DFT results

r²SCAN gives Ti migration by the interstitial mechanism in NbB2 (P6/mmm) a Q_Bader(Ti), lowest-energy state of 0.96 e, a m_Ti, lowest-energy state of 0 μ_B, a relaxation volume Ω_rel of the lowest-energy state of 24.2 Å3 and a closest Ti-B contact in the lowest-energy structure of 2.00 Å.